Calculated properties

crystal, symmetry, system, functional, ε⊥ (normal to the (001) plane) [%]
NbO2, I41/amd, biaxially strained by +3% in the (001) plane, r²SCAN, -0.982
ordered Hf0.75Zr0.25O2, P-4m2, biaxially strained by -3% in the (001) plane, r²SCAN, 1.570
chalcopyrite AgGaTe2, -, biaxially strained by +0.5% in the (001) plane, HSE06, -0.647
AgZnNbO4, I-4, biaxially strained by +0.75% in the (001) plane, HSE06, -1.025
RbZn4As3, P4/mmm, biaxially strained by +1% in the (001) plane, PBEsol, -0.962
In3GaAs3P, P4/mmm, +2.4% biaxial strain in the (001) plane, r²SCAN, -1.109
CuAu-ordered In0.5Ga0.5P, -, biaxially strained by -2.4% in the (001) plane, PBEsol, 2.350
V3B2, P4/mbm, -0.8% biaxial strain in the (001) plane, r²SCAN, 0.457
CoCuAuNi2, P4mm, biaxially strained by -0.8% in the (001) plane, PBEsol, 1.330
La2Hf2O5Se2, I4/mmm, +1.5% biaxial strain in the (001) plane, r²SCAN, -1.502
MnPt3, P4/mmm, biaxially strained by +1.6% in the (001) plane, PBEsol, -1.755
CuCr2S4, I41/amd, biaxially strained by +2% in the (001) plane, PBEsol, -2.076
VNi5Cu2, I4/mmm, biaxially strained by +1.2% in the (001) plane, r²SCAN, -1.676
LaCoNb2O7Br, P4/mmm, biaxially strained by -1.5% in the (001) plane, r²SCAN, 1.361
Fe3Pt2Pd3, P-4m2, +3% biaxial strain in the (001) plane, PBEsol, -3.908
RuIrNi3Al5, P4mm, biaxially strained by +2% in the (001) plane, r²SCAN, -2.361